Calculated properties

At the TASK level, interstitial C near the SiO2/4H-SiC interfaces on both polar faces (1.0 Å into the amorphous SiO2 from interface 1, the Si face, (0001), of 4H-SiC against SiO2, bonded to 1 H + 1 O + 1 Si at charge +2, bonded to 1 O + 3 Si at charge -2) (remark: one site in one model; one charge is only metastable; includes a wider rearrangement of the stack; the defect moves or rebonds away from this site; the same calculation in HSE06 missed its lab check) shows a transition level above valence band of 4H-SiC (0/-1) of 4.18 eV.